1. MgZnO2 [R-3m], -1% biaxial strain in the (0001) plane: CHGNet 0.3.0 (machine-learned potential) energy relative to the unstrained structure 1.804 meV atom⁻¹, avg. in-plane stress (+ = tension) -2.910 GPa